Computed values

According to PBE, the (110) surface of beta-Sn in I41/amd (10.5 Å film) has a surface energy σ of 0.47 J/m². Experiment gives Sn (I41/amd) a mean surface energy of 0.685 J/m² (solid-vapour, at the melting point).
According to PET-OMat-S (machine-learned potential), a (11-20) slab of CaCd2P2 in P-3m1 (8.6 Å film) has a surface energy σ of 0.70 J/m².